Simulation summary

crystal  case  functional  remark  E_vac − EF [eV]
ReMo2S3Se3  2D sheet, +0.75% biaxial strain in its plane  DFT-r2SCAN  doubtful  4.3
SnZrSe4  2D sheet, +2.4% biaxial strain in its plane  DFT-PBEsol  -  6.0